With LAK on r2SCAN geometries, we obtain for an O atom (neighbours Ga at 1.86 Å (which has 4 O), In at 2.12 Å (5 O), In at 2.13 Å (3 O); 2.79 Å from the defect) at an O vacancy holding one H (charge 0; as H on metal; the missing O was bonded to 2 In, 1 Ga and 1 Zn; nearest metals Ga at 1.8 Å, Zn at 1.8 Å, In at 2.3 Å, In at 3.5 Å and In at 3.6 Å) in amorphous InGaZnO4 (cooled at 270 K/ps) (remark: a learned potential made the glass; this form is never the stable one in HSE06) a s contribution to the local spin moment in the PAW sphere of 0.004 electrons and a p spin population ρp inside the atom's PAW sphere of 0.051 electrons. Calculations on CH2F2 adsorbed on Si(100)-(2×1), with one Cl on each dimer atom (coverage 0.85 per nm², intact) with HSE06-D3//r2SCAN+rVV10 (remark: not checked against measurements) yield an adsorbate binding energy Eb (more negative = stronger binding) of -0.15 eV. Calculations on the etch step (*O)Si(OH)3 + H3PO4(g) → *OH + Si(OH)3(OPO(OH)2)(g) (H3PO4 breaking the last Si-O back bond; once the site has reacted with 2 H2O) on α-cristobalite SiO2(101) surface with 4.9 single silanols/nm² (cell area 1.63 nm²) with RPBE//r2SCAN+rVV10 (remark: r2SCAN+rVV10 missed its lab check on barriers; a better way to the gas may need less) yield a ΔE_overall (maximum of later-state minus earlier-state energy, incl. desorption) of 2.14 eV. With rev-vdW-DF2, we obtain for BHOC(CH3)(CHC(CH3)(O)) on the (110) surface of molybdenum a sum of net atomic Bader charges over the adsorbate of -1.66 e, a ΔΦ (after minus before adsorption) at one adsorbate per 1.12 nm² of -0.40 eV and an ω_max of the adsorbate (harmonic) of 3027 1/cm. With r2SCAN+rVV10, we obtain for Hf(NEt2)4 adsorbed on amorphous HfO2 with 6.7 OH per nm² (coverage 0.42 per nm², reacted: HfC16H41N4 (with H from the surface, on O)) (remark: not checked against measurements; one small patch, and a learned potential made the glass; other products may be lower) a reactive chemisorption energy, gas-phase reference (negative = exothermic) of -2.16 eV. With transition-state theory on rev-vdW-DF2//r2SCAN+rVV10, we obtain for the reaction [C4H10O3Si]H* + Hf(NMe2)4 → [C4H10O3Si]Hf(NMe2)3* + HNMe2 (Hf(NMe2)4 = tetrakis(dimethylamido)hafnium) at a full inhibitor layer of butyltrihydroxysilane (bound by Si(nBu)(OH)3 + NH2* → SiC4H11O3* + NH3; 3.4 per nm²) on amorphous Si3N4 with surface densities of 4.3 NH2 and 4.3 NH per nm² (cell footprint 1.16 nm², gas pressure set to 10 Pa) (remark: not checked against measurements; its edge-sharing tetrahedra may be unusually reactive; one patch of a glass that a learned potential made; the slab has a lower form; with estimated vibrations) an Arrhenius activation energy of the reaction from the adsorbed state at 250 °C of 0.67 eV, a log10 k_fwd (k_fwd in s⁻¹, adsorbed reactant) at 250 °C of 2.0, a log10(k_−1/s⁻¹) for the reverse step at 250 °C of 4.9 and a log10 of the reaction probability at 250 °C of -11.8. Calculations on the reaction Hf-N + NH3 → Hf-NH2 + H-N of one molecule with one Hf-N bond in amorphous Hf2Si2O5N2 (at one 2.38 Å bond picked as typical, with the attacked Hf bonded to 4 O and 2 N, and the leaving N to 2 Si and 2 Hf at angles of 94°, 96° and 141° to the bond, with the molecule beside it, before it reacts) with r2SCAN+rVV10 (remark: a learned potential made the glass) yield a Hf···N separation of the attacked centre and the leaving atom of 2.40 Å, a distance between the attacked Hf and the N of the molecule of 2.37 Å, a distance d(N–H) between the molecule's N and the H being transferred of 1.01 Å and a r(leaving N···transferred H) of 2.75 Å. With r2SCAN with HSE06 band edges, we obtain for zirconium-site tin in monoclinic ZrO2 (#14) (under the most favourable growth conditions for the dopant, Δμ_Sn = 0 eV and Δμ_Zr = -5.63 eV relative to the elemental phases) (remark: not checked against measurements) a formation energy (charge 0, Fermi level at VBM) of 0.56 eV, a formation energy (charge -1, Fermi level at VBM) of 5.15 eV, a formation energy (charge -2, Fermi level at VBM) of 9.35 eV and a formation energy with the Fermi level at midgap of 0.56 eV.